CoPtAl₂ [Pmc2₁, no. 26], with the lattice vectors of CoCuAl₂ by GGA-PBEsol => density of states within about 0.2 eV of the Fermi energy 0.560 states/eV per atom, degree of spin polarisation around EF -21.08 %, maximum spin magnetic moment on a single atom 0.184 μ_B
W8Pd [I4/mmm] by r2SCAN meta-GGA => density of states within about 0.2 eV of the Fermi energy 0.778 states/eV per atom, Hill-averaged shear modulus GH 102.2 GPa, modulus of elasticity (Hill average) 275.0 GPa, elastic stiffness coefficient c11 405.7 GPa, elastic stiffness coefficient c12 248.3 GPa, elastic stiffness coefficient c13 221.5 GPa
ScZr₄In [Cmmm, no. 65] by HSE06 hybrid DFT => density of states within about 0.2 eV of the Fermi energy 0.593 states/eV per atom
SrRh₂SiAs [I4mm, no. 107] by r2SCAN meta-GGA => density of states within about 0.2 eV of the Fermi energy 0.509 states/eV per atom, Drude plasma energy ħω_p averaged over directions 3.427 eV, Drude plasma frequency for light polarized in the basal plane 3.304 eV, Drude plasma energy ħω_p along the c axis 3.661 eV, ρ × λ (directional average) 17.93 10⁻¹⁶ Ω m², ρλ perpendicular to the c-axis 17.40 10⁻¹⁶ Ω m²
Sc₂PBi [P6₃/mmc, no. 194], pressurized to 1 GPa by WC => density of states within about 0.2 eV of the Fermi energy 0.525 states/eV per atom
Ni₅SbTe₂ [I4/mmm, no. 139] by SOGGA => density of states within about 0.2 eV of the Fermi energy 0.783 states/eV per atom
Ru2PtNi [Cmmm] by vdW-DF3-opt2 => density of states within about 0.2 eV of the Fermi energy 1.492 states/eV per atom, ⟨vF⟩ 3.570 10⁵ m/s
TiCuAl₆ [Fm3̄m, no. 225] by r2SCAN meta-GGA => density of states within about 0.2 eV of the Fermi energy 0.324 states/eV per atom
Y₃Ni₂Cu [P4/mmm, no. 123] by DFT-LDA => density of states within about 0.2 eV of the Fermi energy 0.723 states/eV per atom
Pt₂Cu₃ [R3̄m, no. 166], -1.2% (0001) biaxial strain by GGA-PBEsol => density of states within about 0.2 eV of the Fermi energy 0.357 states/eV per atom, energy difference ΔE with respect to the unstrained lattice 4.630 meV per atom, average of the two in-plane principal stresses (tension taken as positive) -5.128 GPa
ZrMoSe₃Te [P3m1, no. 156], (0001) biaxial strain, ε∥ = +1%, ε⊥ = 0 by TPSS => density of states within about 0.2 eV of the Fermi energy 0.382 states/eV per atom
BaSrZn₂In₂ [P3̄m1, no. 164] by SG4 => density of states within about 0.2 eV of the Fermi energy 0.475 states/eV per atom
Ta₂W₃Mn [R3̄m, no. 166] by PBEsol+SOC => density of states within about 0.2 eV of the Fermi energy 1.077 states/eV per atom, maximum spin magnetic moment on a single atom 0.983 μ_B, magnitude of the largest atomic orbital magnetic moment 0.081 μ_B
BaZn₂Sb [P4mm, no. 99] by AM05 => density of states within about 0.2 eV of the Fermi energy 0.528 states/eV per atom, ⟨vF⟩ 4.141 10⁵ m/s, Drude plasma energy ħω_p averaged over directions 3.120 eV, Drude plasma frequency for light polarized in the basal plane 3.351 eV, Drude plasma energy ħω_p along the c axis 2.598 eV, ρ × λ (directional average) 23.41 10⁻¹⁶ Ω m²
MoRh [P4/mmm, no. 123] by r2SCAN+SOC => density of states within about 0.2 eV of the Fermi energy 0.508 states/eV per atom
LiSnAs [P6₃mc, no. 186] by r2SCAN meta-GGA => density of states within about 0.2 eV of the Fermi energy 0.233 states/eV per atom
AuInSn [P2/m, no. 10] by r2SCAN+SOC => density of states within about 0.2 eV of the Fermi energy 0.354 states/eV per atom
AgGaAl5 [P4/mmm] by rev-vdW-DF2 (remark: doubtful) => density of states within about 0.2 eV of the Fermi energy 0.379 states/eV per atom
Zr₂CoGe [P2₁/m, no. 11] by GGA-PBEsol => density of states within about 0.2 eV of the Fermi energy 0.928 states/eV per atom, Hill-averaged shear modulus GH 57.64 GPa, modulus of elasticity (Hill average) 152.7 GPa, Hill-averaged Poisson ratio 0.325, polycrystalline P-wave velocity 5.426 km s⁻¹, polycrystalline shear wave velocity 2.765 km s⁻¹
MgHf4InN2 [P-6m2], on the lattice of MgTi4InN2 by r2SCAN meta-GGA => density of states within about 0.2 eV of the Fermi energy 0.361 states/eV per atom
Ti2Sn [Cmmm] by r2SCAN meta-GGA => density of states within about 0.2 eV of the Fermi energy 0.997 states/eV per atom
Zr2AlSi2 [Immm] by HSEsol => density of states within about 0.2 eV of the Fermi energy 0.351 states/eV per atom
V₂MoN₃ [R32, no. 155] by r2SCAN meta-GGA => density of states within about 0.2 eV of the Fermi energy 0.403 states/eV per atom
Zr3SeTe5 [P3m1], -1.6% biaxial strain in the (0001) plane by r2SCAN+D3(BJ) => density of states within about 0.2 eV of the Fermi energy 0.236 states/eV per atom, energy difference ΔE with respect to the unstrained lattice 5.035 meV per atom, average of the two in-plane principal stresses (tension taken as positive) -1.583 GPa
Ga₂PN [P4/mmm, no. 123], +2.4% (001) biaxial strain by rev-vdW-DF2 => density of states within about 0.2 eV of the Fermi energy 0.511 states/eV per atom, ⟨vF⟩ 4.907 10⁵ m/s, average of the two in-plane principal stresses (tension taken as positive) 5.089 GPa
ScPdCuSn [F4̄3m, no. 216] by DFT-LDA => density of states within about 0.2 eV of the Fermi energy 0.366 states/eV per atom, ⟨vF⟩ 5.453 10⁵ m/s
YCo2Ag [P4/mmm], on the lattice of ScCo2Ag by DFT-LDA => density of states within about 0.2 eV of the Fermi energy 1.044 states/eV per atom, ⟨vF⟩ 2.439 10⁵ m/s, degree of spin polarisation around EF -73.01 %, maximum spin magnetic moment on a single atom 0.804 μ_B
SrAu₃Ga₂ [P6/mmm, no. 191] by DFT-LDA => density of states within about 0.2 eV of the Fermi energy 0.436 states/eV per atom
Sc₂CrMn₂Fe [C2/m, no. 12] by r2SCAN meta-GGA (remark: doubtful) => density of states within about 0.2 eV of the Fermi energy 0.769 states/eV per atom, degree of spin polarisation around EF -52.26 %, maximum spin magnetic moment on a single atom 3.212 μ_B
CaPd₂PSi [I4mm, no. 107] by DFT-LDA => density of states within about 0.2 eV of the Fermi energy 0.451 states/eV per atom
AgPtPd₂ [P4/mmm, no. 123], with the lattice vectors of MgPtPd₂ by optB88-vdW (remark: doubtful) => density of states within about 0.2 eV of the Fermi energy 1.057 states/eV per atom, ⟨vF⟩ 3.203 10⁵ m/s
AuSb [Cmcm] by WC (remark: doubtful: it relaxed to a cell whose proportions differ from the given one's by over 8%) => density of states within about 0.2 eV of the Fermi energy 0.426 states/eV per atom, ⟨vF⟩ 8.525 10⁵ m/s